First-principles data

* Pd3Li13 (P4/mmm): DFT (r2SCAN) magnetic moment per atom 0.00 μB per atom
* IrFeO3 (R3c): DFT (r2SCAN) magnetic moment per atom 0.00 μB per atom
* Fe2RbF7 (P4/mmm): r2SCAN+U magnetic moment per atom 0.00 μB per atom
* LiAlF4 (F-43m): DFT-PBE magnetic moment per atom 0.00 μB per atom